ZnCd2S2Se [#146] by HISS+SOC → calculated maximum gap around the Fermi energy 2.331 eV, calculated electronic gap between occupied and empty levels 2.331 eV
PdCsCl3 [#72], Au_Pd center, 1/8 substitution by DFT (r2SCAN) (remark: doubtful) → calculated maximum gap around the Fermi energy 0.836 eV
CsHIF7 [#2] by DD-r2SCANH → calculated maximum gap around the Fermi energy 9.752 eV, calculated electronic gap between occupied and empty levels 9.752 eV
Cs2TeOF4 [#63] by DFT (r2SCAN) → calculated maximum gap around the Fermi energy 5.696 eV, calculated electronic gap between occupied and empty levels 5.696 eV
cubic Hf3N4 [I-43d], Te substituting for Hf, 1 in 24 by hybrid DFT (HSE06) → calculated maximum gap around the Fermi energy 1.891 eV, calculated electronic gap between occupied and empty levels 1.891 eV; vs observed: undoped Hf3N4 (cubic Th3P4 type, I-43d): band gap = 1.8 eV (nearly direct; spectroscopy combined with theory, soft X-ray spectroscopy)
VLiF6 [#12], He_i^{×} center, supercell size: 32 atoms by hybrid DFT (HSE06) → calculated maximum gap around the Fermi energy 4.886 eV, calculated electronic gap between occupied and empty levels 4.886 eV
RbAuSe [Cmcm] by DFT-PBEsol → calculated maximum gap around the Fermi energy 1.665 eV, calculated electronic gap between occupied and empty levels 1.665 eV
Ti3SiO8 [#8], Hf_Ti center (5-fold site), 1/9 substitution by hybrid DFT (HSE06) → calculated maximum gap around the Fermi energy 4.479 eV, calculated electronic gap between occupied and empty levels 4.479 eV
HgTi2Br4 [#12], V_Br^{×} center (site 2 of 2), supercell size: 28 atoms by TPSSh (remark: doubtful) → calculated maximum gap around the Fermi energy 0.610 eV, calculated electronic gap between occupied and empty levels 0.610 eV
magnesium germanium diphosphide (MgGeP2) [#115], V_Mg^{×} center, supercell size: 32 atoms by hybrid DFT (HSE06) → calculated maximum gap around the Fermi energy 0.740 eV, calculated electronic gap between occupied and empty levels 0.000 eV; vs observed: undoped MgGeP2 (sphalerite, F-43m): band gap = 2.0 eV
SnBa3S4 [#25], V_Sn^{×} center, supercell size: 32 atoms by SCAN0 → calculated maximum gap around the Fermi energy 3.107 eV, calculated electronic gap between occupied and empty levels 3.107 eV
Ag2CdGeS4 [Pmn21], Cl substituting for S (site 1 of 3), 1 in 16 by DFT-PBEsol → calculated maximum gap around the Fermi energy 0.428 eV, calculated electronic gap between occupied and empty levels 0.000 eV; vs observed: undoped Ag2CdGeS4 (orthorhombic, Pna2_1, Pna21): band gap = 2.32 eV
AcOH [F-43m], N substituting for O, 1 in 8 by B3LYP → calculated maximum gap around the Fermi energy 2.957 eV, calculated electronic gap between occupied and empty levels 1.589 eV, total spin magnetic moment of the cell 1 μB, largest single-site spin moment (m_max) 0.562 μB
Rh2MnS4 [#141], Pt_Rh center, 1/8 substitution by hybrid DFT (HSE06) → calculated maximum gap around the Fermi energy 1.252 eV, calculated electronic gap between occupied and empty levels 0.000 eV
8H-carborundum [#186], Nb_Si center (site 2 of 4), Nb doping level: 12.5% by DFT (LDA) → calculated maximum gap around the Fermi energy 0.233 eV, calculated electronic gap between occupied and empty levels 0.000 eV; vs observed: undoped SiC (8H, P63mc): band gap = 2.86 eV (indirect, exciton gap)
SnPb3Te4 [#65] by BLYP → calculated maximum gap around the Fermi energy 0.581 eV, calculated electronic gap between occupied and empty levels 0.581 eV
Zn7CdSeTe7 [#6] by optB88-vdW → calculated maximum gap around the Fermi energy 0.664 eV, calculated electronic gap between occupied and empty levels 0.664 eV
AlGa2InSb4 [#115] by evGW0@r2SCAN → calculated maximum gap around the Fermi energy 0.844 eV, calculated electronic gap between occupied and empty levels 0.844 eV
Al3Ga3P5As [#3] by MS0 → calculated maximum gap around the Fermi energy 1.996 eV, calculated electronic gap between occupied and empty levels 1.996 eV
Sn3Si5 [I-42m], neutral Sn vacancy (site 2 of 2), 40-atom cell by hybrid DFT (HSE06) → calculated maximum gap around the Fermi energy 0.408 eV, calculated electronic gap between occupied and empty levels 0.000 eV
GaIn7Se6S2 [#1], V_In^{×} center (site 5 of 7), supercell size: 32 atoms by DFT (LDA) → calculated maximum gap around the Fermi energy 0.338 eV, calculated electronic gap between occupied and empty levels 0.000 eV
CuRbC2 [#131] by B3PW91 → calculated maximum gap around the Fermi energy 3.487 eV, calculated electronic gap between occupied and empty levels 3.487 eV
GaBiO3 [#54] by r2SCAN+D4 → calculated maximum gap around the Fermi energy 2.409 eV, calculated electronic gap between occupied and empty levels 2.409 eV
chalcopyrite copper aluminium ditelluride, Li_Cu center, 1/8 substitution by RS-DDH → calculated maximum gap around the Fermi energy 2.018 eV, calculated electronic gap between occupied and empty levels 2.018 eV; vs observed: undoped CuAlTe2 (I-42d): band gap = 2.06 eV